With GGA-PBE, we obtain for rhombohedral LiAgTa<sub>2</sub>O<sub>6</sub> in R32 (1 + 1 superlattice) a hole mass (harmonic mean over directions) of 1.946 m_e. Calculations on orthorhombic SrO<sub>2</sub> in Cmcm with PBE+D3 yield a hole mass (harmonic mean over directions) of 1.604 m_e. Calculations on monoclinic SnCl<sub>4</sub> in P2/c with PBE+D3(BJ) (remark: doubtful) yield a hole mass (harmonic mean over directions) of 2.022 m_e. Calculations on trigonal Cu<sub>2</sub>ScGaO<sub>4</sub> in P-3m1 (1 + 1 superlattice) with optB88-vdW (remark: doubtful) yield a hole mass (harmonic mean over directions) of 1.292 m_e. With DFT-LDA, we obtain for monoclinic Ge<sub>2</sub>STe in Cm (remark: doubtful) a hole mass (harmonic mean over directions) of 0.070 m_e. With LAK, we obtain for orthorhombic In<sub>2</sub>Al<sub>2</sub>AsPSb<sub>2</sub> in Pmm2 (1 + 1 superlattice) a hole mass (harmonic mean over directions) of 0.163 m_e. Calculations on YTaO4 in I-4m2 with GGA-PBEsol yield a hole mass (harmonic mean over directions) of 2.885 m_e. Calculations on tetragonal KLaHf<sub>2</sub>O<sub>6</sub> in P4/mmm with GGA-PBEsol (remark: doubtful) yield a hole mass (harmonic mean over directions) of 1.557 m_e. With GGA-PBE, we obtain for tetragonal BaCdBiF in P4/nmm (remark: doubtful: the gap is so narrow that the bands may be inverted) a hole mass (harmonic mean over directions) of 0.210 m_e. With GGA-PBE, we obtain for orthorhombic InI in Cmcm a hole mass (harmonic mean over directions) of 0.191 m_e. Calculations on hexagonal LaYSc<sub>2</sub>O<sub>6</sub> in P-6m2 (2 + 2 superlattice) with DFT-LDA yield a hole mass (harmonic mean over directions) of 1.969 m_e. With PBE+D3(BJ), we obtain for hexagonal WMoSe<sub>4</sub> in P-6m2 a hole mass (harmonic mean over directions) of 0.880 m_e.